Computed values

Formula; Space group; Method; Remark; Result
GeZr2C3; P3m1; GGA-PBEsol; -; "elastic tensor component C13 103.6 GPa; elastic tensor component C33 283.4 GPa; elastic tensor component C44 22.45 GPa; Poisson's ratio (Voigt–Reuss–Hill average) 0.365; polycrystalline longitudinal elastic wave velocity vl 6.216 km s⁻¹; transverse elastic wave velocity in the polycrystal 2.865 km s⁻¹"
RbNaMg2P2; P4mm; GGA-PBEsol; -; "elastic tensor component C13 16.07 GPa; elastic tensor component C33 24.34 GPa; elastic tensor component C44 9.98 GPa; Poisson's ratio (Voigt–Reuss–Hill average) 0.241; polycrystalline longitudinal elastic wave velocity vl 4.344 km s⁻¹; transverse elastic wave velocity in the polycrystal 2.537 km s⁻¹"
Nb2PtCu; I4/mmm; GGA-PBEsol; -; "elastic tensor component C13 171.0 GPa; elastic tensor component C33 341.5 GPa; elastic tensor component C44 128.3 GPa; orientationally averaged unscreened plasma frequency 6.611 eV; Drude ħω_p (ab-plane component) 7.027 eV; ħω_p,c 5.688 eV"
Zr2Cu3Ga; R-3m; GGA-PBEsol; -; "elastic tensor component C13 91.24 GPa; elastic tensor component C33 224.1 GPa; elastic tensor component C44 60.58 GPa; largest single-site spin moment (m_max) 0.524 μB; Poisson's ratio (Voigt–Reuss–Hill average) 0.299; polycrystalline longitudinal elastic wave velocity vl 5.213 km s⁻¹"
TiV2S4Se2; P-3m1; rVV10; -; "elastic tensor component C13 17.26 GPa; elastic tensor component C33 47.27 GPa; elastic tensor component C44 13.14 GPa; largest single-site spin moment (m_max) 0.904 μB; Poisson's ratio (Voigt–Reuss–Hill average) 0.232"
Y2SiS; R-3m; r²SCAN; -; "elastic tensor component C13 49.25 GPa; elastic tensor component C33 131.9 GPa; elastic tensor component C44 65.10 GPa; Poisson's ratio (Voigt–Reuss–Hill average) 0.241; polycrystalline longitudinal elastic wave velocity vl 5.673 km s⁻¹; transverse elastic wave velocity in the polycrystal 3.314 km s⁻¹"
Mg3CdSTe3; R3m; HSE06; -; "elastic tensor component C13 27.26 GPa; elastic tensor component C33 65.63 GPa; elastic tensor component C44 13.14 GPa; Poisson's ratio (Voigt–Reuss–Hill average) 0.339; polycrystalline longitudinal elastic wave velocity vl 3.923 km s⁻¹; transverse elastic wave velocity in the polycrystal 1.938 km s⁻¹"
Mo2WAl; P4/mmm; r²SCAN; -; "elastic tensor component C13 189.6 GPa; elastic tensor component C33 350.5 GPa; elastic tensor component C44 91.23 GPa; Poisson's ratio (Voigt–Reuss–Hill average) 0.337; polycrystalline longitudinal elastic wave velocity vl 5.699 km s⁻¹; transverse elastic wave velocity in the polycrystal 2.824 km s⁻¹"
YNiSi; P-6m2; r²SCAN; doubtful: it relaxed to a cell whose proportions differ from the given one's by over 8%; "elastic tensor component C13 83.20 GPa; elastic tensor component C33 123.1 GPa; elastic tensor component C44 54.23 GPa; orientationally averaged unscreened plasma frequency 5.221 eV; Drude ħω_p (ab-plane component) 5.920 eV; ħω_p,c 3.416 eV"
Cd2Mg5S7; R3m; GGA-PBEsol; -; "elastic tensor component C13 40.45 GPa; elastic tensor component C33 93.75 GPa; elastic tensor component C44 15.52 GPa; Poisson's ratio (Voigt–Reuss–Hill average) 0.361; polycrystalline longitudinal elastic wave velocity vl 5.309 km s⁻¹; transverse elastic wave velocity in the polycrystal 2.473 km s⁻¹"
Cs2HgGeSe4; I-42m; GGA-PBEsol; -; "elastic tensor component C13 7.58 GPa; elastic tensor component C33 72.84 GPa; elastic tensor component C44 5.51 GPa; Poisson's ratio (Voigt–Reuss–Hill average) 0.315; polycrystalline longitudinal elastic wave velocity vl 2.405 km s⁻¹; transverse elastic wave velocity in the polycrystal 1.249 km s⁻¹"
Ga5C3N; P63mc; GGA-PBEsol; -; "elastic tensor component C13 59.02 GPa; elastic tensor component C33 284.8 GPa; elastic tensor component C44 86.71 GPa; Poisson's ratio (Voigt–Reuss–Hill average) 0.229; polycrystalline longitudinal elastic wave velocity vl 6.882 km s⁻¹; transverse elastic wave velocity in the polycrystal 4.081 km s⁻¹"
NaLiZnTe2; P3m1; GGA-PBEsol; -; "elastic tensor component C13 13.94 GPa; elastic tensor component C33 40.33 GPa; elastic tensor component C44 11.41 GPa; Poisson's ratio (Voigt–Reuss–Hill average) 0.277; polycrystalline longitudinal elastic wave velocity vl 3.211 km s⁻¹; transverse elastic wave velocity in the polycrystal 1.784 km s⁻¹"
ordered Cs0.25K0.75H; I4/mmm; GGA-PBEsol; -; "elastic tensor component C13 5.09 GPa; elastic tensor component C33 30.58 GPa; elastic tensor component C44 8.33 GPa; Poisson's ratio (Voigt–Reuss–Hill average) 0.207; polycrystalline longitudinal elastic wave velocity vl 3.473 km s⁻¹; transverse elastic wave velocity in the polycrystal 2.111 km s⁻¹"
CsRbCa2P2; P4mm; GGA-PBEsol; -; "elastic tensor component C13 16.53 GPa; elastic tensor component C33 38.93 GPa; elastic tensor component C44 6.43 GPa; Poisson's ratio (Voigt–Reuss–Hill average) 0.291; polycrystalline longitudinal elastic wave velocity vl 3.647 km s⁻¹; transverse elastic wave velocity in the polycrystal 1.979 km s⁻¹"
BeCd3TeS3; R3m; HSE12; -; "elastic tensor component C13 41.74 GPa; elastic tensor component C33 108.3 GPa; elastic tensor component C44 21.59 GPa; Poisson's ratio (Voigt–Reuss–Hill average) 0.327; polycrystalline longitudinal elastic wave velocity vl 4.345 km s⁻¹; transverse elastic wave velocity in the polycrystal 2.205 km s⁻¹"